Computed values

ordered Ga0.25Al0.75N (space group Pm), under biaxial strain of +2.25% in the (001) plane, other dimensions fixed by PBEsol => mean distance to the nearest neighbour 1.920 Å, shortest distance from Ga to its first shell of neighbours 1.962 Å, longest distance from Ga to its first shell of neighbours 1.993 Å
CGe3Pb2Si2 (space group Fmm2), constrained to the Sn2Si2Ge3C lattice by PBE => mean distance to the nearest neighbour 2.210 Å, mean distance from the Pb site to its first shell of neighbours 2.325 Å
SnCdO2 (space group P21/m), on the lattice of SnZnO2 by PBE+D3(BJ) => mean distance to the nearest neighbour 2.079 Å, mean distance from the Cd site to its 4 nearest neighbours 2.236 Å
PtSe4Sn, 2D slab, biaxially strained in plane by +1% by PBEsol => mean distance to the nearest neighbour 2.545 Å, height between the outermost atoms 2.965 Å, shortest distance from Se to its first shell of neighbours 2.511 Å, longest distance from Se to its first shell of neighbours 2.713 Å